Calculated properties

CaLa2PdO6 (P2_1/c) by r2SCAN => high-frequency dielectric constant 5.26, ionic permittivity 14.5, n 2.29, birefringence 0.036, reflectance in the transparent region below the gap 0.154, electronic dipole polarizability 19.1 Å³ per formula unit
Sr2PdPt3Al4 (P-4m2) by r2SCAN => intrinsic resistivity at 300 K 24.0 μΩ cm
MgGaAlTe2Se2 (C2) by r²SCAN and r²SCAN+rVV10 => high-frequency dielectric constant 6.30, ionic permittivity 2.64, n 2.51, birefringence 0.041, reflectance in the transparent region below the gap 0.185, electronic dipole polarizability 30.5 Å³ per formula unit
HfZrTiNi3PdAs4 (Pm) by r²SCAN with spin–orbit coupling (remark: The undoped crystal's own electrons and holes change the coefficient by 10 μV/K or more up to 10²⁰ per cm³ at 300 K, up to 10²¹ at 600 K and up to 10²¹ at 900 K, and the second set's often at heavier doping and lower temperature too. Those values, of which some even have their sign reversed, hang on the overlap, and on giving electrons and holes the same relaxation time. r2SCAN can close a real gap. HSE06 gives these bands no gap) => intrinsic S(300 K) along the σ_max axis 10 uV/K, intrinsic S(600 K) along the σ_max axis 30 uV/K, intrinsic S(900 K) along the σ_max axis 34 uV/K, undoped Seebeck coefficient along the second-best conducting direction at room temperature -36 uV/K, undoped Seebeck coefficient along the second-best conducting direction at 600 K -65 uV/K, undoped Seebeck coefficient along the second-best conducting direction at 900 K -61 uV/K